Relaxed structures from a DFT study of an O dangling bond (backed by one Si) near the interface of SiO2 on Si0.75Ge0.25(110) strained to Si

They can include metastable forms and reference structures, such as a clean host or a free molecule. Learned potentials proposed many of the starting structures, and made any amorphous part.

A reaction's end (Ge24H6O73Si128), relaxed in HSE06:
231
Lattice="10.8886 0 0 0 11.5491 0 -0.1192 0.8476 31.2664" pbc="T T T"
Si 1.501 0.325 0.641
Si 1.513 4.099 0.554
Si 7.967 6.084 0.64
Si 7.937 2.171 0.653
Si 2.865 6.043 0.683
Si 1.468 7.906 0.666
Si 2.731 9.886 0.727
Si 2.904 2.208 0.788
Si 8.067 9.944 0.811
Si 6.631 0.227 0.867
Si 6.686 4.142 0.852
Si 6.711 8.04 0.851
Si 0.004 0.309 2.516
Si 9.499 2.208 2.469
Si 0.02 4.127 2.46
Si 9.495 6.028 2.471
Ge 0.015 7.955 2.58
Si 9.541 9.931 2.621
Si 4.028 6.052 2.718
Si 3.992 9.911 2.71
Si 5.349 0.253 2.795
Si 4.051 2.186 2.799
Ge 5.406 4.13 2.825
Ge 5.395 7.999 2.804
Si 1.236 0.274 4.548
Si 8.162 2.198 4.471
Si 1.285 4.167 4.491
Si 8.204 6.048 4.498
Si 6.787 0.295 4.624
Si 2.668 6.052 4.607
Si 1.3 7.947 4.618
Ge 2.644 9.907 4.648
Ge 8.187 9.909 4.604
Ge 2.611 2.204 4.651
Si 6.862 4.135 4.67
Si 6.828 7.948 4.678
Si 10.851 0.247 6.513
Ge 9.467 2.173 6.483
Ge -0.019 4.155 6.496
Si 4.084 6.047 6.504
Si 9.499 6.094 6.466
Si 5.461 0.261 6.564
Ge 4.079 2.212 6.594
Si 5.472 4.149 6.559
Si -0.025 7.984 6.554
Si 5.436 7.975 6.573
Si 4.086 9.902 6.569
Si 9.513 9.892 6.582
Ge 8.124 6.067 8.421
Ge 1.348 0.27 8.471
Si 6.793 0.269 8.49
Si 2.703 2.225 8.533
Si 8.125 2.193 8.468
Si 1.337 4.11 8.48
Si 6.776 4.105 8.494
Ge 2.719 6.055 8.471
Si 1.339 8.001 8.476
Si 6.749 8.011 8.525
Si 2.741 9.876 8.502
Si 8.146 9.902 8.496
Si 9.49 2.19 10.39
Si -0.01 4.087 10.407
Si 4.079 6.091 10.427
Ge 9.547 6.066 10.395
Si 0.021 8.026 10.428
Si 9.515 9.904 10.409
Si -0.034 11.823 10.435
Ge 5.406 11.818 10.443
Si 4.011 2.205 10.465
Ge 5.417 4.128 10.457
Si 5.432 7.991 10.478
Si 4.037 9.864 10.469
Si 8.135 2.196 12.315
Si 1.321 4.104 12.346
Ge 2.677 6.07 12.349
Si 2.679 2.189 12.39
Si 6.785 4.096 12.409
Ge 8.138 6.057 12.381
Si 1.309 8.027 12.402
Si 6.746 7.996 12.433
Si 2.71 9.903 12.414
Ge 8.165 9.902 12.383
Si 1.347 11.807 12.352
Si 6.779 11.839 12.398
Ge 9.526 2.22 14.244
Si 4.059 2.173 14.294
Si 5.426 4.074 14.321
Si 0.014 4.157 14.291
Ge 4.104 6.071 14.327
Si 9.536 6.068 14.302
Si -0.024 7.985 14.348
Ge 0.02 11.782 14.341
Si 5.421 11.829 14.317
Si 5.43 8.04 14.391
Si 4.035 9.924 14.383
Si 9.488 9.866 14.371
Si 1.465 4.102 16.145
Ge 8.079 6.06 16.188
Si 6.759 11.829 16.245
Si 2.784 2.17 16.25
Ge 8.206 2.196 16.262
Si 6.746 4.093 16.25
Si 2.732 6.038 16.262
Si 8.081 9.912 16.255
Si 1.36 11.852 16.326
Ge 1.307 7.976 16.359
Si 6.692 8.025 16.387
Si 2.714 9.927 16.368
Si 9.521 5.941 18.044
Si 0.197 4.201 18.062
Si 4.123 2.182 18.196
Si 9.677 2.332 18.169
Si 5.453 4.107 18.217
Si 4.043 5.986 18.197
Si 10.659 7.979 18.244
Si 9.413 9.98 18.164
Si -0.026 11.818 18.249
Si 5.456 11.798 18.201
Si 5.285 7.949 18.364
Si 4.002 9.98 18.371
O 8.607 5.5 19.346
H 3.201 2.177 19.369
O 8.647 2.755 19.384
O 1.049 4.346 19.48
O 6.433 11.731 19.524
O 6.399 4.099 19.572
O 3.12 5.968 19.555
O 8.535 10.128 19.554
O 0.86 11.595 19.616
O 3.129 10.29 19.745
O 6.091 7.685 19.797
Si 7.973 4.126 19.925
Si 1.92 5.34 20.422
Si 0.288 7.931 20.52
Si 7.428 10.871 20.457
Si 1.776 10.661 20.57
O 1.03 6.56 20.99
O 1.085 9.263 20.98
H 9.863 7.961 21.187
Si 6.116 8.2 21.324
O 6.659 9.722 21.293
O 8.269 4.134 21.486
O 8.077 11.907 21.511
O 2.5 4.519 21.672
O 1.958 11.47 21.945
O 4.641 8.232 22.004
O 6.996 7.228 22.293
O 3.081 2.109 22.581
O 4.948 3.973 22.573
Si 3.353 3.692 22.736
Si 8.72 4.603 22.94
Si 7.7 0.835 23.007
O 6.61 2.016 23.018
O 9.183 6.161 23.011
Si 2.076 0.984 23.153
O 9.955 3.715 23.451
Si 8.106 7.278 23.489
O 0.7 1.69 23.635
Si 6.081 3.418 23.601
Si 4.458 8.349 23.608
O 8.428 8.869 23.663
O 9.032 1.271 23.78
O 7.361 4.386 23.812
O 7.019 11.161 23.776
O 3.23 9.306 23.979
Si 10.205 2.291 24.18
O 4.109 6.882 24.216
O 5.838 8.916 24.249
O 2.938 4.059 24.266
Si 7.24 9.714 24.41
O 2.681 11.79 24.461
H 0.401 9.202 24.827
O 0.806 10.068 24.836
O 5.341 3.28 25.043
Si 2.401 10.278 24.973
O 7.842 6.854 25.051
Si 3.897 3.809 25.556
Si 3.609 6.709 25.749
O 10.119 2.543 25.785
O 2.008 6.966 25.864
O 7.604 9.938 25.966
O 10.298 7.156 26.14
O 9.073 4.888 26.341
O 4.006 5.244 26.302
Si 8.817 6.482 26.292
H 6.673 0.719 26.479
O 3.261 2.699 26.523
O 2.889 10.034 26.503
O 4.375 7.85 26.584
Si 0.812 7.046 26.945
Si 9.471 3.449 26.959
Si 6.782 10.903 26.991
O 5.328 10.273 27.195
Si 4.087 9.279 27.284
O 8.145 2.813 27.646
O 8.14 7.042 27.643
O 1.394 1.317 27.818
O 0.892 5.781 27.916
O 1.011 8.322 27.899
Si 2.664 2.297 27.954
O 10.495 3.604 28.204
O 7.503 10.902 28.434
O 9.888 12.042 28.573
O 2.188 3.645 28.718
O 9.696 9.446 28.733
O 3.764 1.514 28.846
Si 0.806 4.474 28.831
O 3.87 8.89 28.844
O 7.392 4.964 28.942
Si 7.47 3.369 29.01
Si 7.432 6.56 29.005
Si 0.559 12.133 28.984
O 5.949 2.857 29.102
O 5.926 7.15 29.093
Si 0.369 9.198 29.074
O 1.128 10.625 29.146
Si 8.945 10.831 29.103
Si 4.812 2.085 29.932
Si 4.771 7.995 29.855
O 8.32 2.932 30.331
O 8.318 6.991 30.304
O 0.68 1.333 30.414
O 0.564 4.862 30.382
O 0.493 8.528 30.536
O 3.783 6.994 30.66
O 8.845 10.92 30.706
O 5.519 0.925 30.804
O 3.998 3.063 30.928
O 5.518 9.002 30.87
H 3.563 10.752 30.86
H 5.59 5.032 31.005

A reaction's end (Ge24H6O73Si128), relaxed in HSE06:
231
Lattice="10.8886 0 0 0 11.5491 0 -0.1192 0.8476 31.2664" pbc="T T T"
Si 1.51 0.329 0.643
Si 1.502 4.098 0.554
Si 7.961 6.089 0.64
Si 1.471 7.908 0.644
Si 7.937 2.169 0.664
Si 2.855 6.036 0.697
Si 2.735 9.886 0.725
Si 2.903 2.216 0.797
Si 6.7 8.042 0.837
Si 8.061 9.947 0.804
Si 6.625 0.23 0.873
Si 6.688 4.141 0.855
Si 0.003 0.306 2.514
Si 9.497 2.205 2.477
Si 0.012 4.126 2.461
Si 9.492 6.031 2.47
Ge 0.015 7.956 2.565
Si 9.535 9.929 2.617
Si 4.024 6.055 2.727
Si 3.989 9.912 2.712
Si 5.345 0.255 2.801
Si 4.052 2.191 2.805
Ge 5.405 4.134 2.827
Ge 5.393 8.002 2.798
Si 1.233 0.273 4.548
Si 8.159 2.198 4.476
Si 1.282 4.168 4.49
Si 8.203 6.05 4.498
Si 6.785 0.294 4.627
Si 2.665 6.053 4.613
Si 1.296 7.948 4.611
Ge 2.641 9.906 4.649
Ge 8.186 9.908 4.603
Ge 2.607 2.205 4.653
Si 6.862 4.137 4.672
Si 6.826 7.949 4.674
Si 10.85 0.247 6.514
Ge 9.466 2.173 6.486
Ge -0.021 4.156 6.496
Si 4.082 6.047 6.507
Si 9.498 6.095 6.466
Si 5.458 0.26 6.566
Ge 4.077 2.212 6.595
Si 5.471 4.15 6.561
Si 5.434 7.975 6.571
Si 10.863 7.985 6.551
Si 4.084 9.902 6.569
Si 9.512 9.892 6.582
Ge 8.123 6.067 8.422
Ge 1.347 0.27 8.473
Si 6.793 0.269 8.491
Si 2.703 2.225 8.535
Si 8.125 2.193 8.471
Si 1.336 4.11 8.481
Si 6.775 4.105 8.496
Ge 2.718 6.055 8.475
Si 1.338 8.001 8.475
Si 6.748 8.012 8.524
Si 2.74 9.876 8.503
Si 8.146 9.902 8.497
Si 9.49 2.19 10.392
Si -0.01 4.087 10.407
Si 4.079 6.091 10.429
Ge 9.547 6.066 10.395
Si 0.021 8.025 10.429
Si 9.515 9.904 10.41
Si -0.034 11.823 10.438
Ge 5.406 11.817 10.444
Si 4.011 2.205 10.467
Ge 5.417 4.127 10.461
Si 5.432 7.991 10.478
Si 4.037 9.863 10.469
Si 8.136 2.195 12.318
Si 1.322 4.103 12.346
Si 2.68 2.19 12.394
Si 6.786 4.095 12.413
Ge 2.678 6.069 12.351
Ge 8.138 6.056 12.381
Si 1.31 8.026 12.404
Si 6.747 7.996 12.432
Si 2.711 9.903 12.415
Ge 8.165 9.902 12.383
Si 1.348 11.807 12.357
Si 6.779 11.839 12.399
Ge 9.528 2.22 14.246
Si 4.06 2.173 14.299
Si 5.43 4.073 14.329
Si 0.015 4.156 14.291
Ge 4.104 6.069 14.329
Si 9.538 6.067 14.301
Ge 0.023 11.782 14.348
Si 5.423 11.829 14.318
Si -0.022 7.984 14.351
Si 5.429 8.038 14.389
Si 4.036 9.924 14.382
Si 9.49 9.865 14.371
Si 1.465 4.1 16.145
Ge 8.088 6.063 16.191
Si 6.763 11.829 16.245
Si 2.785 2.169 16.257
Ge 8.21 2.195 16.265
Si 6.751 4.095 16.26
Si 2.733 6.036 16.264
Si 8.08 9.908 16.252
Si 1.36 11.85 16.339
Ge 1.311 7.976 16.361
Si 6.693 8.022 16.383
Si 2.716 9.926 16.367
Si 9.53 5.948 18.049
Si 0.197 4.199 18.061
Si 4.128 2.183 18.201
Si 9.678 2.33 18.174
Si 5.459 4.109 18.228
Si 4.04 5.983 18.2
Si 9.406 9.972 18.163
Si 5.462 11.799 18.199
Si 10.674 7.987 18.256
Si -0.034 11.808 18.261
Si 5.284 7.946 18.357
Si 4.007 9.983 18.366
O 8.607 5.508 19.344
H 3.208 2.171 19.376
O 8.645 2.758 19.383
O 1.051 4.341 19.478
O 6.436 11.73 19.524
O 6.403 4.106 19.585
O 3.116 5.972 19.56
O 8.519 10.1 19.55
O 0.832 11.553 19.639
O 3.136 10.306 19.74
O 6.091 7.673 19.792
Si 7.98 4.133 19.929
Si 1.918 5.332 20.423
Si 0.31 7.936 20.537
Si 7.424 10.861 20.454
Si 1.79 10.657 20.584
O 1.028 6.55 21
O 1.168 9.228 21.032
H 9.887 7.999 21.205
Si 6.105 8.195 21.312
O 6.637 9.718 21.29
O 8.301 4.145 21.484
O 8.09 11.886 21.502
O 2.499 4.511 21.671
O 4.608 8.236 21.973
O 1.982 11.468 21.955
O 6.928 7.225 22.33
O 3.095 2.104 22.586
O 4.949 3.989 22.558
Si 3.359 3.687 22.733
Si 8.733 4.623 22.943
Si 7.714 0.858 22.985
O 6.626 2.042 22.955
O 9.158 6.193 23.006
Si 2.093 0.979 23.175
H 2.273 8.967 23.373
O 9.975 3.748 23.461
Si 8.072 7.291 23.506
O 0.722 1.705 23.646
Si 6.091 3.425 23.573
Si 4.451 8.335 23.572
O 9.043 1.31 23.746
O 8.316 8.891 23.653
O 7.364 4.397 23.798
O 7.008 11.216 23.781
O 3.065 9.263 23.857
Si 10.221 2.31 24.177
O 4.092 6.902 24.207
O 2.952 4.066 24.263
O 5.7 9.062 24.256
Si 7.177 9.768 24.415
O 2.737 11.787 24.468
O 0.741 9.968 24.855
O 5.355 3.262 25.015
O 7.804 6.862 25.059
Si 2.187 10.38 25.097
Si 3.921 3.804 25.543
O 10.117 2.551 25.783
Si 3.611 6.703 25.758
O 2.017 6.937 25.855
O 7.523 9.953 25.973
O 10.274 7.108 26.133
O 9.005 4.872 26.329
O 4.056 5.243 26.28
Si 8.792 6.474 26.293
H 6.565 0.718 26.498
O 3.285 2.707 26.52
O 2.955 10.055 26.484
O 4.385 7.854 26.566
Si 0.797 7.079 26.908
Si 9.461 3.455 26.955
Si 6.744 10.916 27.03
Si 4.083 9.26 27.312
O 5.336 10.236 27.345
O 8.12 7.043 27.644
O 8.156 2.794 27.663
O 1.406 1.342 27.808
O 1.007 8.363 27.849
O 0.899 5.84 27.928
Si 2.672 2.327 27.951
O 10.499 3.648 28.182
O 7.527 10.963 28.435
O 9.908 12.072 28.585
O 2.192 3.683 28.692
O 9.701 9.473 28.738
Si 0.81 4.517 28.814
O 3.814 8.814 28.85
O 3.762 1.54 28.852
Si 7.484 3.36 29.023
O 7.415 4.956 28.954
Si 7.428 6.553 29.008
Si 0.38 9.217 29.044
Si 0.581 12.151 28.978
O 5.958 2.862 29.117
O 5.912 7.12 29.099
O 1.147 10.643 29.131
Si 8.963 10.862 29.107
Si 4.811 2.1 29.941
Si 4.755 7.961 29.862
O 8.329 2.923 30.346
O 8.31 6.999 30.305
O 0.71 1.348 30.41
O 0.567 4.868 30.376
O 0.52 8.534 30.502
O 3.793 6.956 30.69
O 8.852 10.942 30.711
O 5.506 0.935 30.815
O 3.995 3.08 30.934
O 5.504 8.99 30.856
H 3.571 10.757 30.862
H 5.594 5.024 31.007
